First-principles data

When Ba2 O1 Te1 [P4/mmm, No. 123] is calculated with GGA-PBEsol (remark: doubtful: the cell and its end members may not have kept one structure), the energy of mixing from BaO and BaTe in the Fm-3m structure is 532.9 meV/atom.
We ran TPSS on Ba4 O1 Te3 [Pm-3m, No. 221] (remark: doubtful: it includes the strain energy of another functional's geometry) and found that its energy of mixing from BaO and BaTe in the Fm-3m structure is 319.6 meV/atom.
When Ba4 O3 Te1 [Pm-3m, No. 221] is calculated with PET-MAD-S 1.6 (machine-learned potential) (remark: doubtful: the cell and its end members may not have kept one structure), the energy of mixing from BaO and BaTe in the Fm-3m structure is 547.4 meV/atom.